First-principles data

[r2SCAN] YMnNi4 (F-43m): volume = 13.6 Å³ per atom
[r²SCAN+D3(BJ)] In2STe2 (C2/m): calculated band gap = 1.53 eV
[r2SCAN] Ca3SnF2 (Cmcm), at 1 GPa: volume = 22.5 Å³ per atom
[GW (G0W0@PBEsol)] Rb2CaMgSb2 (P-4m2), +1% uniaxial strain along [001]: calculated smallest direct gap = 1.840 eV